{"compound": "ordered In0.6Ga0.4As0.8P0.2", "space_group": "#8", "method": "optB86b-vdW", "remark": "doubtful: it includes the strain energy of another functional's geometry", "excess enthalpy over a mechanical mixture of Imm2 Ga5As4P and Imm2 In5As4P [meV atom⁻¹]": 16.89}